DFT results

According to PBEsol, for one domain at 0 K, monoclinic CsNbO$_{2}$F$_{2}$ [Pc, monoclinic] has an absolute c-axis piezoelectric strain coefficient d$_{33}$ of 129.2 pC/N.
At the r2SCAN, for one domain at 0 K level, La9Al5S21 [R3] shows an absolute c-axis piezoelectric strain coefficient d$_{33}$ of 32.3 pC/N.
At the r2SCAN+rVV10, for one domain at 0 K level, orthorhombic Mg$_{2}$TeS [Pna2$_{1}$, orthorhombic] shows an absolute c-axis piezoelectric strain coefficient d$_{33}$ of 11.5 pC/N.
At the r2SCAN, for one domain at 0 K level, monoclinic TaO(AsO$_{4}$) [C2, monoclinic] shows an absolute c-axis piezoelectric strain coefficient d$_{33}$ of 0.0 pC/N.
According to r2SCAN+U, for one domain at 0 K, orthorhombic BaBiFeTiO$_{6}$ [Pmc2$_{1}$, orthorhombic] has an absolute c-axis piezoelectric strain coefficient d$_{33}$ of 64.2 pC/N.
At the r2SCAN, for one domain at 0 K level, trigonal BaMgO$_{2}$ [P3$_{1}$21, trigonal] shows an absolute c-axis piezoelectric strain coefficient d$_{33}$ of 0.0 pC/N.
According to r2SCAN, for one domain at 0 K, zinc-blende gallium arsenide [F$\bar{4}$3m, cubic] has an absolute c-axis piezoelectric strain coefficient d$_{33}$ of 0.0 pC/N.
According to r2SCAN+U, for one domain at 0 K, rhombohedral PbBiFeTiO$_{6}$ [R3, rhombohedral] has an absolute c-axis piezoelectric strain coefficient d$_{33}$ of 24.1 pC/N.
At the PBEsol, for one domain at 0 K level, BiGaO3 [R3c] shows an absolute c-axis piezoelectric strain coefficient d$_{33}$ of 15.7 pC/N.
At the r2SCAN, for one domain at 0 K level, rhombohedral bismuth indate [R3c, rhombohedral] shows an absolute c-axis piezoelectric strain coefficient d$_{33}$ of 11.9 pC/N.
According to r2SCAN, for one domain at 0 K, LiMgScWN4 [Pc] has an absolute c-axis piezoelectric strain coefficient d$_{33}$ of 29.8 pC/N.
At the r2SCAN+U, for one domain at 0 K level, LiCr(TeO3)2 [P3] shows an absolute c-axis piezoelectric strain coefficient d$_{33}$ of 10.1 pC/N.
At the r2SCAN, for one domain at 0 K level, BeAl2HfN4 [Pc] shows an absolute c-axis piezoelectric strain coefficient d$_{33}$ of 15.3 pC/N.
According to r2SCAN, for one domain at 0 K, rhombohedral sodium tantalate [R3c, rhombohedral] has an absolute c-axis piezoelectric strain coefficient d$_{33}$ of 25.5 pC/N.
According to r2SCAN, for one domain at 0 K, BaMgZnS3 [Pmn21] has an absolute c-axis piezoelectric strain coefficient d$_{33}$ of 19.0 pC/N.
According to PBEsol, for one domain at 0 K, rhombohedral barium titanate [R3m, rhombohedral] has an absolute c-axis piezoelectric strain coefficient d$_{33}$ of 14.6 pC/N.
At the r2SCAN, for one domain at 0 K level, trigonal Al$_{2}$Ti$_{2}$SnSi$_{2}$O$_{13}$ [P312, trigonal] shows an absolute c-axis piezoelectric strain coefficient d$_{33}$ of 0.0 pC/N.
According to r2SCAN, for one domain at 0 K, La4Ga6O15 [Cm] has an absolute c-axis piezoelectric strain coefficient d$_{33}$ of 4.1 pC/N.
According to r2SCAN, for one domain at 0 K, La5Y2Ga7O21 [R3] has an absolute c-axis piezoelectric strain coefficient d$_{33}$ of 12.2 pC/N.
At the r2SCAN+rVV10, for one domain at 0 K level, orthorhombic BaCdSiS$_{4}$ [Ama2, orthorhombic] shows an absolute c-axis piezoelectric strain coefficient d$_{33}$ of 3.3 pC/N.
At the r2SCAN, for one domain at 0 K level, orthorhombic Be$_{2}$PN$_{3}$ [Cmc2$_{1}$, orthorhombic] shows an absolute c-axis piezoelectric strain coefficient d$_{33}$ of 0.1 pC/N.
According to PBEsol+U, for one domain at 0 K, rhombohedral NaBa$_{7}$Fe$_{2}$Ti$_{3}$Nb$_{3}$O$_{24}$ [R3m, rhombohedral] has an absolute c-axis piezoelectric strain coefficient d$_{33}$ of 14.6 pC/N.
At the r2SCAN, for one domain at 0 K level, orthorhombic Mg$_{3}$WN$_{4}$ [Pmn2$_{1}$, orthorhombic] shows an absolute c-axis piezoelectric strain coefficient d$_{33}$ of 14.4 pC/N.
According to r2SCAN, for one domain at 0 K, orthorhombic CaMg$_{5}$Ta$_{2}$O$_{2}$N$_{6}$ [Imm2, orthorhombic] has an absolute c-axis piezoelectric strain coefficient d$_{33}$ of 103.9 pC/N.
According to r2SCAN, for one domain at 0 K, orthorhombic sodium ditungstate [Ima2, orthorhombic] has an absolute c-axis piezoelectric strain coefficient d$_{33}$ of 11.7 pC/N.
According to PBEsol, for one domain at 0 K, orthorhombic ε-gallium oxide has an absolute c-axis piezoelectric strain coefficient d$_{33}$ of 5.4 pC/N.
At the r2SCAN, for one domain at 0 K level, rhombohedral MgHfWO$_{6}$ [R3, rhombohedral] shows an absolute c-axis piezoelectric strain coefficient d$_{33}$ of 4.5 pC/N.
According to r2SCAN, for one domain at 0 K, orthorhombic ScAl$_{2}$N$_{3}$ [Cmc2$_{1}$, orthorhombic] has an absolute c-axis piezoelectric strain coefficient d$_{33}$ of 19.9 pC/N.
At the r2SCAN, for one domain at 0 K level, NbO(PO4) [Pna21] shows an absolute c-axis piezoelectric strain coefficient d$_{33}$ of 24.2 pC/N.
According to r2SCAN, for one domain at 0 K, tetragonal PbTiO3 [P4mm] has an absolute c-axis piezoelectric strain coefficient d$_{33}$ of 105.3 pC/N.
At the r2SCAN, for one domain at 0 K level, CaGeN2 [I-42d] shows an absolute c-axis piezoelectric strain coefficient d$_{33}$ of 0.0 pC/N.
At the r2SCAN, for one domain at 0 K level, MgTiAs2O6 [P3m1] shows an absolute c-axis piezoelectric strain coefficient d$_{33}$ of 4.0 pC/N.